Computed values

Q: What does DFT-r2SCAN give for CaCu3Mn2Ru2O12 (Pn-3)?
A: The ΔHf is -1.55 eV/atom.

Q: What does Meep, on r2SCAN give for Th6IrSn2 (P-62m)?
A: The wire grid polarizer contrast ratio at 365 nm is 26.4 dB and the wire-grid transmission for the passed polarisation at 365 nm is 67 %.

Q: What does derived from AMSET without the carriers' screening of phonons (r2SCAN's bands fitted to HSE06's, with spin-orbit coupling), and from the phonons' Boltzmann equation (r2SCAN) give for Cu2BeGeSe4 (I-4) (temperature: 300)?
A: The figure of merit zT at 600 K and optimal electron doping, with κl scaled from its 300 K value is 0.298.

Task: estimate the DFT-r2SCAN result for a (011)-oriented surface of YTaN2 (Pnma).
Answer: E_surf 1.92 J/m2

Q: What does DFT-r2SCAN give for CoRu3 (Pm-3m)?
A: The density ρ is 11.76 g cm⁻³, the energy above the lowest-energy combination of other phases is 229 meV/atom, the cohesive energy of the solid is 5.68 eV/atom and the N(EF) is 0.90 per eV per atom.

Q: What does DFT-PBEsol give for the (110) surface of Zr4CN (Imma)?
A: The E_surf is 1.82 J/m2.

Task: estimate the r2SCAN+U result for CaCr2O(PO4)2 (Pnma).
Answer: cell volume per atom 11.6 Å3/atom

Task: estimate the DFT-r2SCAN result for Ga4GeS4 (Pa-3).
Answer: κL along the highest-κ direction at 300 K (r2SCAN, BTE) 8.79 W/mK